DFT results

HISS gives a neutral missing Te atom (site 7 of 9) in a sheet of Bi3InSb2Te9 (30-atom cell) an E_vac − E_VBM of 5.24 eV.

HISS predicts that the ordered Ga0.5Al0.5P(001) surface (space group P21/m, No. 11) (19.3 Å film) has an E_vac − E_VBM of 5.43 eV.

r2SCAN+D3(BJ)-ATM gives a (010) slab of KHg2AlS4 (potassium mercury aluminum sulfide) (space group I222, No. 23) (11.2 Å film) an E_vac − E_VBM of 6.55 eV.

HSEsol predicts that a (001) slab of Cs2CaF4 (cesium calcium fluoride) (space group I4/mmm, No. 139) (22.1 Å film) has an E_vac − E_VBM of 7.35 eV.

DFT (LDA) predicts that a (001) slab of Ca2NbN3 (calcium niobium nitride) (space group C2/c, No. 15) (10.5 Å film) has an E_vac − E_VBM of 3.42 eV.

DFT-r2SCAN predicts that a neutral missing Pt atom in a sheet of SnPt2O6 (tin platinum oxide) (27-atom cell) (remark: doubtful) has an E_vac − E_VBM of 7.94 eV.

DFT-HSE06 gives the ordered In0.6Al0.4Sb(11-20) surface (space group R3m, No. 160) (6.8 Å film) an E_vac − E_VBM of 5.10 eV.

DFT-PBEsol predicts that the Rb3BAs2(110) surface (space group C2/c, No. 15) (19.5 Å film) has an E_vac − E_VBM of 2.76 eV.

HISS gives the ordered Ga0.8Al0.2Sb(100) surface (space group I-4, No. 82) (4.8 Å film) an E_vac − E_VBM of 4.70 eV.

DFT-PBEsol gives a (010) slab of RbVO3 (rubidium vanadium oxide) (space group Pbcm, No. 57) (5.7 Å film) an E_vac − E_VBM of 6.19 eV.

DFT-HSE06 predicts that neutral antisite Mn on the Ge sublattice in a sheet of Mn2GeI6 (36-atom cell) (remark: not the ground state) has an E_vac − E_VBM of 6.62 eV.

sX-LDA gives substitutional N on the S site in a sheet of ordered GaSe0.5S0.5 (1 in 8) (remark: doubtful) an E_vac − E_VBM of 6.45 eV.

BEEF-vdW gives the (110) surface of NaBH4 (space group P42/nmc) (9.0 Å film) an E_vac − E_VBM of 7.49 eV.

r2SCAN+rVV10 predicts that a (11-20) slab of ZnMoF6 (zinc molybdenum fluoride) (space group R-3, No. 148) (13.0 Å film) has an E_vac − E_VBM of 6.16 eV.

DFT (LDA) gives the Ba2GeO4(001) surface (space group I4/mmm, No. 139) (12.9 Å film) an E_vac − E_VBM of 3.33 eV.

DFT-HSE06 gives the (110) surface of NbN (space group I41md) (7.1 Å film) an E_vac − E_VBM of 2.87 eV.

r2SCAN+D3(BJ) gives the Ag4SiSe4(010) surface (space group Cm, No. 8) (13.2 Å film) an E_vac − E_VBM of 5.64 eV.

DFT (LDA) gives the Pb3SnS2Se2(110) surface (space group P4/mmm, No. 123) (14.9 Å film) an E_vac − E_VBM of 4.23 eV.

DFT-PBEsol gives a (110) slab of SrAuBi intermetallic (space group F-43m, No. 216) (5.0 Å film) an E_vac − E_VBM of 2.89 eV.

mBEEF predicts that the ordered Cd0.8Hg0.2Se(100) surface (space group I-4m2, No. 119) (8.6 Å film) has an E_vac − E_VBM of 6.00 eV.

DFT-HSE06 gives a (101) slab of MgZrN2 (magnesium zirconium nitride) (space group I41/amd, No. 141) (8.0 Å film) an E_vac − E_VBM of 4.94 eV.

DFT-r2SCAN predicts that the (010) surface of In4GaAs4Sb (space group Cm) (4.3 Å film) has an E_vac − E_VBM of 5.27 eV.

DFT-HSE06 gives the CsNaPH(11-20) surface (space group P3m1, No. 156) (10.2 Å film) an E_vac − E_VBM of 3.19 eV.

SG4 gives a nanosheet of SnTeS4 (space group C2/m, No. 12) (2 layers) an E_vac − E_VBM of 5.73 eV.

r2SCAN+rVV10 predicts that a sheet of PdTeO3 (space group P21/m) (2 layers) has an E_vac − E_VBM of 4.69 eV.

DFT-HSE06 predicts that the (010) surface of MgLa2ZrO6 (space group P21/c) (8.6 Å film) has an E_vac − E_VBM of 6.45 eV.

DFT-r2SCAN gives a (010) slab of LiAg3Ru2O6 (lithium silver ruthenium oxide) (space group C2/m, No. 12) (4.4 Å film) an E_vac − E_VBM of 5.65 eV.

r2SCAN+rVV10 gives substitutional H on the O site (site 2 of 2) in a sheet of MoO2Cl2 (1 in 8) an E_vac − E_VBM of 6.49 eV.

DFT-HSE06 predicts that the ordered Hg0.2Zn0.8S0.2Te0.8(11-20) surface (space group R3m, No. 160) (4.3 Å film) has an E_vac − E_VBM of 5.98 eV.

MS1 gives the SrHOBr(010) surface (space group C2/m, No. 12) (4.2 Å film) an E_vac − E_VBM of 6.23 eV.

DFT-r2SCAN gives the Ca2MgSbBi(100) surface (space group Cmc21, No. 36) (9.4 Å film) an E_vac − E_VBM of 3.93 eV.

r2SCAN+rVV10 gives the (100) surface of CsCdAs (space group P4/nmm) (9.2 Å film) an E_vac − E_VBM of 2.94 eV.